SevenNet-0+D3(BJ) (machine-learned potential) run on C2H14F4O5TeZr (#2) finished: bulk elastic modulus = 22 GPa